Simulation summary

Crystal	Symmetry	Method	Energy of formation [eV/atom]	observed
orthorhombic bixbyite Mn<sub>2</sub>O<sub>3</sub>	-	r2SCAN meta-GGA	-2.08	formation enthalpy -958 kJ/mol, or -1.99 eV/atom (orthorhombic)
hexagonal Hg<sub>3</sub>AsS<sub>4</sub>Cl	No. 186	optB86b-vdW	-0.28	-
Cu<sub>2</sub>MnAl Heusler alloy	-	SCAN	-0.27	-
tetragonal ZnBr<sub>2</sub>	No. 142	revPBE+D3	-0.82	formation enthalpy -328.7 kJ/mol, or -1.136 eV/atom (298 K)